Simulation summary

Formula  Symmetry  System  Functional  Remark  Energy difference ΔE with respect to the Cm ordered configuration [meV/atom]
Li2HgGeS3Se  P1  P1 ordering, 50% unlike pairs  revM06  doubtful: it includes the strain energy of another functional's geometry  7.838